DFT results

DFT (r2SCAN) gives Ca4CdO5 in I4/m a formation energy per atom of -2.84 eV atom⁻¹.

DFT (r2SCAN) gives MnPd3Cd2 in P2/m a maximum on-site magnetic moment of 4.23 μ_B, a saturation magnetic polarisation Js of 0.00 T, a modulus of the electron spin polarization P(EF) of 0.00 % and an energy of the lowest non-ferromagnetic order relative to the ferromagnetic state of -74 meV per magnetic atom.

DFT (r2SCAN) gives Sr3GdB3N6 in R-3m (remark: the magnetic order is undecided) a net spin moment of 0.54 μB per atom.

DFT (r2SCAN) predicts that Pd3Pt3GeSb2 in P-62m has a density of 13.19 g cm⁻³, a cohesive energy of 4.65 eV atom⁻¹ and a N(EF) of 0.493 per eV per atom.

r2SCAN+rVV10 predicts that MoSb11As12Te36 in Pm has a formation energy per atom of -0.05 eV atom⁻¹.

DFT (r2SCAN) predicts that a (210)-oriented surface of CoFeN in P4mm has a work function Φ of 4.13 eV.

r2SCAN+rVV10 gives β-Ag3VO4 a formation energy per atom of -1.23 eV atom⁻¹.

DFT (r2SCAN) gives the (100) surface of Li2SiSe2S in Cmc21 a surface energy γ of 0.21 J/m2.

HSEsol predicts that HfOS in P4/nmm has a formation energy per atom of -2.76 eV atom⁻¹.

DFT (r2SCAN) predicts that Zr3O in R-3 has a formation energy per atom of -1.50 eV atom⁻¹.

r2SCANh predicts that NaReN2 in P-6m2 has a net spin moment of 0.00 μB per atom.

DFT (r2SCAN) gives a (111)-oriented surface of C-type Nd2O3 a surface energy γ of 0.92 J/m2.

revTPSS gives LaIr3 in R-3m a formation energy per atom of -0.44 eV atom⁻¹.

DFT (r2SCAN) predicts that B2 RhAl in Pm-3m has a spin polarization P of the electric current (P < 0 for minority spin) of 0.00 %, a minimum plasma energy ħω_p over all directions of 5.06 eV, a maximum directional plasma frequency ωp,max of 5.06 eV, a resistivity–mean free path product of 17.2 10⁻¹⁶ Ω m², a ρλ figure of merit along the optimum axis of 17.2 10⁻¹⁶ Ω m² and a (ρλ)_max (worst axis) of 17.2 10⁻¹⁶ Ω m².

DFT (r2SCAN) predicts that the (01-12) surface of LiIrPt3Zn3 in R-3m has a work function Φ of 4.70 eV.

r2SCAN+rVV10 predicts that 1T-SnSe2 in P-3m1 has a calculated Eg of 0.90 eV. When it is measured, the band gap is 0.97 eV (trigonal, indirect).

RPBE gives a (111)-oriented surface of half-Heusler NiZnSb (remark: on the Zn side of (111), nearest to Ni) a final-state energy EFS for CH4 dissociation (adjacent fragments, RPBE) of 1.26 eV.

hybrid DFT (HSE06) gives MgSi4O9 in P-1 a net spin moment of 0.00 μB per atom.

DFT (r2SCAN) predicts that C-type AlP3O9 has a bulk modulus B of 70 GPa.

r2SCAN+rVV10 gives NaSrSn3GeAs4 in R3m a bulk modulus B of 46 GPa.

DFT (r2SCAN) predicts that Cs3Bi2Ta3O12 in C2/m has a volume per atom of 20.3 A^3/atom.

DFT (r2SCAN) gives La2OTe2 in Pmmn a formation energy per atom of -2.57 eV atom⁻¹.

r2SCAN+rVV10 predicts that CuInAsO3I in P-1 has a formation energy per atom of -1.17 eV atom⁻¹.

DFT (r2SCAN) predicts that BiBTeO5 in P-1 has a formation energy per atom of -1.52 eV atom⁻¹.

DFT (r2SCAN) gives α-CaSiO3 in C2/c a formation energy per atom of -3.26 eV atom⁻¹. In experiments on CaSiO3 (phase not stated), the formation enthalpy is -1630 kJ/mol (298 K).

DFT (PBEsol) predicts that Ba2Zn in I4/mmm has a formation energy per atom of -0.12 eV atom⁻¹.

hybrid DFT (HSE06) gives HgZnSn2P4 in I-42m a calculated min. direct gap of 0.78 eV, a calculated E_gap with SO coupling of 0.74 eV, a density of 5.44 g cm⁻³ and a decomposition energy ΔEd (compound minus competing phases) of 15 meV per atom.

DFT (r2SCAN) predicts that a neutral vacancy on the N sublattice (VN) in Zn3Sc3N5 in P63/mmc has a change in total supercell magnetisation on introducing a vacancy of 1 μ_B.

hybrid DFT (HSE06) predicts that CuZn4AlS6 in P21 has a net spin moment of 0.00 μB per atom.

HSEsol predicts that CaSn2GeO7 in Cmcm has a net spin moment of 0.00 μB per atom.

r2SCAN+rVV10 gives Sr4PdSe3 in R-3m a shear modulus of elasticity of 27 GPa and an elastic modulus (E) of 68 GPa.

DFT (r2SCAN) gives Er16Ru3Rh3Pt42 in R3m a bulk modulus B of 194 GPa.